DFT results

RuO3(OH)* + H* → RuO3* + H2O* on Ru(10-11) by RPBE//rev-vdW-DF2 (remark: this method puts whole depositions too far uphill; a bond is so stretched that an adsorbate may be little more than its pieces) => reaction energy for separately adsorbed reactants and products 0.56 eV
Mo(110) with a (2×1) array of threefold-coordinated O adatoms at a coverage of 0.5 ML, reaction RuO4 → RuO3* + O*, 1.12 nm² cell by r²SCAN+rVV10 (remark: not checked against measurements; other bonds change too) => energy of the adsorbed products relative to the separated reactants -6.95 eV
amorphous SiO2 with 4.1 OH per 100 Å² of surface, reaction O-H* + WCl5 → O-WCl4* + HCl, 1.45 nm² cell by optB88-vdW//r²SCAN+rVV10 (remark: not checked against measurements; one patch of a glass that a learned potential made; the slab has a lower form) => energy of the adsorbed products relative to the separated reactants -0.64 eV, E(separated products) − E(separated reactants) -0.58 eV, ΔE_rxn (separated reactants → separated products, surface annealed) -0.72 eV, gaseous product desorption energy 0.06 eV
CCHC(O)CHC(a) → CCHCO(a) + CHC(a) on the rhodium (211) surface by RPBE//rev-vdW-DF2 (remark: not checked against measurements) => reaction energy for separately adsorbed reactants and products -0.64 eV